Simulation summary

r2SCAN meta-GGA run on Hf1 O3 Rb2 (Cmcm) finished: electron effective mass m_e* along the a direction = 0.44 m_0, m_e*[001] = 0.44 m_0, electron effective mass along [010] = 0.46 m_0
r2SCAN meta-GGA run on CaLaCu4Si2 (P-6m2) finished: formation energy = -0.38 eV/atom
r2SCAN+U run on Cs2 Cu1 F12 Fe3 (P-1) finished: magnitude of the Cu quadrupole coupling constant = 116 MHz, highest nuclear quadrupole resonance frequency of copper = 62.8 MHz
r2SCAN meta-GGA run on Ca5Ga6O14 (Cmc21) finished: hole effective mass along [100] = 3.5 m_0, m_h* (∥ b) = 4.2 m_0, hole eff. mass (c direction) = 9.0 m_0